First-principles data

Within r²SCAN, Ca3Pd8Ga (space group R3m) is found to have an interband part of Im ε(ω) at a photon energy of 0.5 eV of 53, an interband part of Im ε(ω) at a photon energy of 0.75 eV of 54, an interband part of Im ε(ω) at a photon energy of 1 eV of 46, an interband part of Im ε(ω) at a photon energy of 1.25 eV of 38, an interband part of Im ε(ω) at a photon energy of 1.5 eV of 30 and an interband part of Im ε(ω) at a photon energy of 2 eV of 17.

Mg<sub>3</sub>Pd<sub>4</sub>Ga (space group #139) was studied in r²SCAN, where its interband part of Im ε(ω) at a photon energy of 0.5 eV equals 60, its interband part of Im ε(ω) at a photon energy of 0.75 eV equals 23, its interband part of Im ε(ω) at a photon energy of 1 eV equals 11, its interband part of Im ε(ω) at a photon energy of 1.25 eV equals 6.9, its interband part of Im ε(ω) at a photon energy of 1.5 eV equals 5.3 and its interband part of Im ε(ω) at a photon energy of 2 eV equals 6.0.